Calculated properties

Fe₂SeTe (Pmmn), (100) facet, 7.8 Å film / GGA-PBE (remark: doubtful: it includes the strain energy of another functional's geometry) / surface energy: 0.22 J/m²
Au2O3 (Fdd2), (010) surface, 12.8 Å film / r²SCAN / ionization potential: 6.71 eV
Ta₂Se (P4/nmm) / RPBE / density of states within about 0.2 eV of the Fermi level: 0.556 states/eV per atom
SnSiO₄ (I4₁/amd), (110) facet, 7.0 Å film / HSE06@PBE / electron affinity: 5.90 eV
Fe₄Ni₃ (C2/m), (110) facet, 11.8 Å film / MACE-MPA-0 (machine-learned potential) / surface energy: 2.31 J/m²
In5AlN6 (P3m1), As substituting for N (site 4 of 6), 1 in 24 / GGA-PBE (remark: doubtful) / substitution energy: 1.47 eV
PtAgCu₂ (Pmm2), (110) facet, 6.6 Å film / r²SCAN / mean distance to the nearest neighbour: 2.589 Å / distance between the film's outermost nuclei: 4.754 Å / shortest distance between two atoms: 2.558 Å
HfZrN₂ (P4/mmm), molybdenum substitutional on hafnium (MoHf), 1 in 8 / GGA-PBE / density of states within about 0.4 eV of the Fermi level: 0.309 states/eV per atom